{"formula": "cubic AuAl2", "sg": "Fm-3m", "case": "Rh dopant on an Au site (RhAu)", "xc": "optB86b-vdW on r2SCAN geometries", "remark": "not checked against measurements", "solution energy of Rh relative to bulk Rh and bulk Au [eV]": -0.94}